Compound  Space group  Case  Method  Remark  Result
Fe₃Ni₄Pt  No. 12  biaxially strained by -4.5% in the (010) plane, cell otherwise fixed  GGA-PBEsol  -  density of states within about 0.2 eV of the Fermi level 0.847 states/eV per atom; spin polarisation near the Fermi level -38.02 %; largest spin moment on one atom 2.588 μB; energy relative to the unstrained cell 80.05 meV/atom; mean in-plane stress, positive in tension -27.94 GPa
Fe₂Ni₉Sn  No. 123  -  HSE06 hybrid DFT  doubtful: it includes the strain energy of another functional's geometry  formation energy -0.21 eV per atom
TaCoNiTi  F-43m  -  PET-OMat-S (machine-learned potential)  without LO-TO splitting  highest zone-center phonon frequency 225 cm⁻¹
C₂₈H₁₂F₄N₄O₂S₂  No. 2  at a pressure of 1 GPa  DFT-LDA  doubtful: the gap is so narrow that the bands may be inverted  hole mass (harmonic mean over directions) 1.082 m_e